| Compound | Symmetry | Case | Functional | Remark | Workfunction [eV] |
|---|---|---|---|---|---|
| tetragonal SrRuGa(101) surface | P4/nmm | 15.1 Å thick | MS1 | - | 3.7 |
| monoclinic Pd2TeSe2S(100) surface | P2_1 | 12.2 Å thick | rev-vdW-DF2 | - | 4.4 |
| NbCu2 | P6/mmm | (11-20) surface, 10.6 Å film | optB86b-vdW | - | 5.0 |
| tetragonal Y3AgCu2(110) surface | P4/mmm | 4.9 Å thick | PBEsol | - | 3.2 |
| monoclinic Y6P5As(010) surface | C2/m | 11.9 Å thick | HSE06 | - | 3.8 |
| tetragonal NbRuCu(110) surface | I4mm | 11.4 Å thick | LDA | - | 4.7 |
| monoclinic GaAlAsSb(010) surface | Cm | 10.6 Å thick | LDA | - | 4.6 |
| Ti2Al | P63/mmc | (10-10) surface, 3.9 Å film | r2SCAN | - | 4.0 |
| monoclinic WTaAs3(100) surface | C2/m | 11.0 Å thick | HSE12s | - | 5.0 |
| tetragonal Cd4HgO5(001) surface | I4/m | 4.7 Å thick | PBEsol+D3(BJ) | doubtful | 5.1 |
| tetragonal Y3Au2Ga(110) surface | P4/mmm | 5.0 Å thick | r2SCAN | - | 3.4 |
| IrRh2In4 | R-3m | (10-11) surface, 7.7 Å film | optB88-vdW | - | 4.1 |
| CrPd4 | - | (001) slab, thickness ≈ 8 Å, Mo substituted for the outermost Cr | PBEsol | - | 5.0 |
| tetragonal CoNi2Zn(100) surface | I4/mmm | 7.1 Å thick | LDA | - | 4.7 |
| tetragonal PrRh2Si2(100) surface | I4/mmm | 6.1 Å thick | PBEsol | - | 4.0 |
| tetragonal CaRh2GaGe(100) surface | I4mm | 10.4 Å thick | HSE06 | - | 4.0 |